{"formula": "rock-salt lead selenide", "sg": "Fm-3m, no. 225", "case": "start: HSE06", "xc": "G₀W₀@HSE06", "lowest direct QP gap from one-shot GW starting from HSE06 [eV]": 0.91, "G0W0 offset of the lowest direct gap above the band gap (HSE06 starting point) [eV]": 0.00, "expt.": "smallest direct gap = 0.29 eV (rocksalt, 300 K)"}
{"formula": "ordered Sb2Te1.5Se1.5", "sg": "Cm, no. 8", "case": "start: HSE06", "xc": "G₀W₀@HSE06", "lowest direct QP gap from one-shot GW starting from HSE06 [eV]": 0.36, "G0W0 offset of the lowest direct gap above the band gap (HSE06 starting point) [eV]": 0.00}
{"formula": "ordered Mg0.2Hg0.8Te", "sg": "I-4, no. 82", "case": "start: HSE06", "xc": "G₀W₀@HSE06", "lowest direct QP gap from one-shot GW starting from HSE06 [eV]": 0.77, "G0W0 offset of the lowest direct gap above the band gap (HSE06 starting point) [eV]": 0.00}
{"formula": "Au2O3Sn", "sg": "P212121, no. 19", "case": "start: HSE06", "xc": "G₀W₀@HSE06", "lowest direct QP gap from one-shot GW starting from HSE06 [eV]": 1.30, "G0W0 offset of the lowest direct gap above the band gap (HSE06 starting point) [eV]": 0.00}
{"formula": "ordered CdSnSb1.5As0.5", "sg": "C2, no. 5", "case": "start: HSE06", "xc": "G₀W₀@HSE06", "lowest direct QP gap from one-shot GW starting from HSE06 [eV]": 0.12, "G0W0 offset of the lowest direct gap above the band gap (HSE06 starting point) [eV]": 0.00}
{"formula": "InTe2Y", "sg": "R-3m, no. 166", "case": "start: HSE06", "xc": "G₀W₀@HSE06", "lowest direct QP gap from one-shot GW starting from HSE06 [eV]": 1.65, "G0W0 offset of the lowest direct gap above the band gap (HSE06 starting point) [eV]": 1.01}
{"formula": "AgAs2In3Te2", "sg": "P-4m2, no. 115", "case": "start: HSE06", "xc": "G₀W₀@HSE06", "lowest direct QP gap from one-shot GW starting from HSE06 [eV]": 0.53, "G0W0 offset of the lowest direct gap above the band gap (HSE06 starting point) [eV]": 0.00}